Computed values

1. monoclinic Ni4Pd3Pt in C2/m, Au(Pd) (next to 8 Ni and 4 Pd), 1 out of 12: PBEsol (remark: doubtful: it relaxed to a cell whose proportions differ from the given one's by over 8%) density of states within about 0.4 eV of the Fermi level 1.503 states/eV per atom, spin polarisation near the Fermi level -49.89 %, net spin moment of the cell 16.23 μB, largest spin moment on one atom 0.760 μB
2. TbNi2Ge2 in I4/mmm: HSE06 calculated band gap 0.00 eV
3. AlCo2Ge2, thin (0001)-oriented layer, roughly 9 angstroms thick, using the ordered phase's crystallographic axes: SCAN+rVV10 work function 4.88 eV
4. MgZn4S4Te in R3m, (11-20) surface, 5.9 Å film: PBEsol+D3(BJ) electron affinity 3.02 eV
5. trigonal ZnHg2Te3 in P3m1, (11-20) facet, d_slab = 4.5 Å: r²SCAN mean distance to the nearest neighbour 2.672 Å, distance between the film's outermost nuclei 2.942 Å, shortest distance between two atoms 2.569 Å
6. monoclinic Cd3SeTe2 in Cc, P(Se), 1 out of 6: r²SCAN lattice constant a 7.848 Å, lattice constant b 13.54 Å, lattice constant c 7.853 Å, mean distance from the doped site to its 4 nearest neighbours 2.507 Å, change in volume per atom -0.777 %
7. TiTaW2 in F-43m: MACE-MPA-0 (machine-learned potential) (remark: without LO-TO splitting) highest zone-center phonon 248 cm-1
8. tetragonal Yb2Sb4O8BrCl in I4/mmm: PBEsol density of states within about 0.4 eV of the Fermi level 0.314 states/eV per atom, energy of mixing from YbSb2O4Br and YbSb2O4Cl in the P4/mmm structure -0.886 meV/atom
9. MgHf3N in Cmcm: PET-OMAD-S (machine-learned potential) (remark: without LO-TO splitting) highest zone-center phonon 565 cm-1
10. Ti3InS6 in R-3, neutral In vacancy, 40-atom cell, from the pure elements: LDA (remark: doubtful: it includes the strain energy of another functional's geometry) formation energy 0.71 eV
11. rhombohedral ReIn6O12 in R-3, neutral V(O) (4-fold site), 38-atom cell, μ_i = μ_i(pure element): LDA (remark: doubtful: it includes the strain energy of another functional's geometry) formation energy 3.75 eV
12. orthorhombic BiPd3 in Pmma, (100) facet, d_slab = 21.1 Å: r²SCAN density of states within about 0.2 eV of the Fermi level 0.469 states/eV per atom